DFT results

rutile (TiO$_2$)_16 cell with Zn occupying 1 of the Ti sites and 1 of the interstitial sites, most stable ordering identified (Cm), optimized at zero stress by DD-PBE0 on r²SCAN+rVV10 geometries (remark: not checked against measurements; the rutile cell can't hold a distortion that may lower it) => calculated band-gap energy 3.09 eV
rock salt GaN with Li on 12.5% of the cation sites and Zr on 25% of the cation sites, stress-free, one quasi-random Ga30Zr12Li6N48 cell by r²SCAN+rVV10 (remark: the same calculation in HSE06 missed its lab check) => calculated band-gap energy (counting any defect levels) 1.83 eV
polar orthorhombic (Pca21) ZrO2 with Ga on 6.25% of the cation sites and compensating vacancies on 1.56% of the O sites, clamped to the polar phase's (001) plane at -1% biaxial strain, in its own lowest orientation, one quasi-random Zr30Ga2O63 cell by LDA (remark: not checked against measurements) => calculated band-gap energy (counting any defect levels) 3.65 eV
bilayer of WSiGeN4 (N-Si-N-W-N-Ge-N from the bottom) in AbBcBbA CbBaBbC stacking, sites labeled bottom to top, uppercase for anions and lowercase for cations by LDA (remark: not checked against measurements) => calculated band-gap energy 1.18 eV
(110)-oriented SrTiO$_3$/SrZrO$_3$ perovskite superlattice, alternating 2 and 2 cation planes, zero stress, space group Pc by DD-PBE0 on r²SCAN+rVV10 geometries (remark: not checked against measurements) => calculated band-gap energy 4.47 eV
rock-salt MgO with 1 Ga for Mg and 1 Li for Mg in 16 formula units, lowest arrangement found, stress-free, space group I4/mmm by r²SCAN+rVV10 (remark: not checked against measurements) => calculated band-gap energy 5.43 eV
wurtzite ZnO alloyed with Ca at 25% of the cation sites, (0001) film, +1% biaxial strain, Zn$_{36}$Ca$_{12}$O$_{48}$ SQS cell, homogeneous polarization switching via the h-BN-like structure by HSE06 on r²SCAN+rVV10 geometries => calculated band-gap energy (at the transition state) 3.45 eV
a (100) superlattice of anatase TiO2 and SnO2, 2 and 1 cation planes in turn, stress-free, space group Imma by DD-PBE0 on r²SCAN+rVV10 geometries (remark: not checked against measurements) => calculated band-gap energy 4.18 eV
Zn/Zr co-substituted wurtzite AlN with cation-site fractions of 16.7% Zn and 16.7% Zr, (0001) film, equibiaxial strain -2%, one SQS realization (Al$_{32}$Zn$_8$Zr$_8$N$_{48}$), lowest unconstrained path found for polarization switching in 48 f.u. by HSE06 on r²SCAN+rVV10 geometries => calculated band-gap energy (at the transition state) 2.83 eV
anatase-phase TiO$_2$/SiO$_2$ superlattice with (100) interfaces, alternating 2 and 2 cation layers, stress-free, space group P2/m by HSE06 on r²SCAN+rVV10 geometries (remark: not checked against measurements) => calculated band-gap energy 4.60 eV
perovskite CaTiO3 with 2 K for Ca and 2 Nb for Ti in 8 formula units, one quasi-random cell, stress-free, space group Cc by DD-PBE0 on r²SCAN+rVV10 geometries (remark: not checked against measurements) => calculated band-gap energy 3.84 eV
SnSSe(Se-Sn-S)/HfSe$_2$ in AbC AbC stacking, SnSSe on top and its atoms listed from the bottom, sites labeled bottom to top, uppercase for anions and lowercase for cations, strained to the same lattice parameter by r²SCAN+rVV10 (remark: not checked against measurements) => calculated band-gap energy 0.75 eV
layered hexagonal GaN alloyed with Sr and Ge (16.7% and 16.7% of the cation sublattice, respectively), flat layers imposed, stress-free, Ga$_{32}$Sr$_8$Ge$_8$N$_{48}$ SQS supercell, one configuration by LDA (remark: the same calculation in HSE06 missed its lab check) => calculated band-gap energy (counting any defect levels) 0.63 eV
polar Pca2₁ Hf$_{0.5}$Zr$_{0.5}$O$_2$ containing Sr on 3.12% of cation sites together with compensating O-site vacancies on 1.56% of O sites, Zr$_{16}$Hf$_{15}$SrO$_{63}$ SQS (one configuration), (111) film strained biaxially by +2%, collective polarization reversal with role reversal of polar and spacer layers by HSE06 on r²SCAN+rVV10 geometries (remark: another path to the same state is lower) => calculated band-gap energy (at the transition state) 5.30 eV
yttrium-doped HfO$_2$, antipolar orthorhombic phase (Pbca), 6.25% of cation sites doped, 1.56% of oxygen sites vacant as compensation, in-plane lattice fixed to the polar phase's (001) plane at +3% biaxial strain, most stable orientation of this phase, one Hf$_{30}$Y$_2$O$_{63}$ special quasirandom structure by HSE06 on r²SCAN+rVV10 geometries (remark: not checked against measurements) => calculated band-gap energy (counting any defect levels) 5.43 eV
polar orthorhombic (Pca21) HfO2 with N on 3.12% of the anion sites and compensating vacancies on 1.56% of the O sites, (001) film at 0% biaxial strain, Hf32O61N2 cell, uniform polarization reversal with the polar and spacer layers swapping roles by HSE06 on r²SCAN+rVV10 geometries => calculated band-gap energy (at the transition state) 5.00 eV
polar Pca2₁ HfO$_2$ containing Ba on 6.25% of cation sites together with compensating O-site vacancies on 3.12% of O sites, (001) film, -2% epitaxial strain, one Hf$_{30}$Ba$_2$O$_{62}$ SQS supercell by HSE06 on r²SCAN+rVV10 geometries (remark: not checked against measurements) => calculated band-gap energy (counting any defect levels) 5.49 eV
monoclinic (P21/c) HfO2 with Ba on 6.25% of the cation sites and W on 6.25% of the cation sites, stress-free, one quasi-random Hf28Ba2W2O64 cell by HSE06 on r²SCAN+rVV10 geometries (remark: not checked against measurements) => calculated band-gap energy (counting any defect levels) 3.91 eV
Na/Al co-substituted wurtzite ZnO with cation-site fractions of 4.17% Na and 4.17% Al, unstressed, one Zn$_{44}$Na$_2$Al$_2$O$_{48}$ SQS, +P to −P along the lowest unconstrained path located, 48 f.u. switched by HSE06 on r²SCAN+rVV10 geometries => calculated band-gap energy (at the transition state) 2.63 eV
(Sc, V) co-doped monoclinic ZrO$_2$ (P21/c) with 6.25% Sc and 6.25% V on the cation sites, stress-free, Zr$_{28}$Sc$_2$V$_2$O$_{64}$ SQS supercell, one configuration by r2SCAN (remark: not checked against measurements) => calculated band-gap energy (counting any defect levels) 2.24 eV
wurtzite GaN alloyed with In at 16.7% of the cation sites, (0001) film, +3% biaxial strain, Ga$_{40}$In$_8$N$_{48}$ SQS cell, homogeneous polarization switching via the h-BN-like structure by HSE06 on r²SCAN+rVV10 geometries => calculated band-gap energy (at the transition state) 2.39 eV
polar Pca2₁ Hf$_{0.5}$Zr$_{0.5}$O$_2$ containing Er on 6.25% of cation sites together with compensating O-site vacancies on 1.56% of O sites, in-plane lattice fixed to the polar phase's (111) plane at -2% biaxial strain, most stable orientation of this phase, one Hf$_{15}$Zr$_{15}$Er$_2$O$_{63}$ special quasirandom structure by PBEsol (remark: not checked against measurements; 4f levels left out) => calculated band-gap energy (counting any defect levels) 3.35 eV
hexagonal wurtzite ZnO with 8.33% anion-site S doping, stress: 0, cell: Zn$_{48}$O$_{44}$S$_4$, polarization reversal path: lowest found without constraints, formula units switched: 48 by HSE06 on r²SCAN+rVV10 geometries => calculated band-gap energy (at the transition state) 2.49 eV
bilayer van der Waals heterostructure of CdCl$_2$ on SnSe$_2$ with parallel AbC BcA stacking, sites labeled bottom to top, uppercase for anions and lowercase for cations, strained to the same lattice parameter by HSE06 on r²SCAN+rVV10 geometries (remark: not checked against measurements) => calculated band-gap energy 1.46 eV